HSE06 (partly with r2SCAN force constants) + T-matrix and Boltzmann transport predicts that a Cd-for-Ga substitution (Cd(Ga)) in monoclinic Ga2O3 (octahedrally coordinated Ga site, q = -1, without phonon-carrier scattering, orientation-averaged) (remark: the same calculation in r2SCAN missed its lab check on dopants that give free carriers; the defect's scattering is probably a little low) has a threshold defect concentration (lowering the lattice thermal conductivity at 300 K by 10%) of 5.3e+19 cm⁻³.